oxygen vacancy with incorporated hydrogen near the interface between amorphous La2O3 and the amorphous SiO2 beneath it (1.8 angstroms inside the La2O3 (amorphous) from interface 1) was studied in HISS (remark: one site in one model; the passivant doesn't stay bonded at the defect; includes a wider rearrangement of the stack; an unsure charge correction; the same calculation in HSE06 missed its lab check), where its ε(+3/+1) − E_VBM, a-La2O3 equals 3.68 eV. Within HSE, O vacancy in the vicinity of the a-HfO2/a-La2O3 interface (3-coordinated site (all Hf) in amorphous HfO2, 4.3 Å away from interface 1) (remark: one site in one model; this method missed its lab check) is found to have an ε(+1/0) − E_VBM, a-La2O3 of 3.15 eV, a (+1/0) charge transition level below the CBM of amorphous La2O3 of 1.58 eV, an ε(+1/0) − E_VBM, a-HfO2 of 3.82 eV and a (+1/0) charge transition level below the CBM of amorphous HfO2 of 1.73 eV.